* triclinic Sn7Ge5Si4 (No. 1), neutral Si-site vacancy (V_Si) (next to 1 Si and 3 Sn), 32-atom cell, μi = μi(pure element): SCAN+rVV10 (remark: doubtful: it includes the strain energy of another functional's geometry) E_form 1.17 eV
* rhombohedral In7P2As4Sb (No. 160), neutral In-site vacancy (V_In) (site 1 of 7), 42-atom cell, μi = μi(pure element): r2SCAN E_form 4.29 eV
* RuPdGa2 (Fm-3m), neutral Pd-on-Ga antisite, 32-atom cell, from the pure elements: r2SCAN E_form 0.44 eV
* tetragonal MgRh2Si (No. 123), neutral Rh-on-Mg antisite defect (Rh_Mg), 32-atom cell, μi = μi(pure element): HSE06 (remark: doubtful: it includes the strain energy of another functional's geometry) E_form 1.03 eV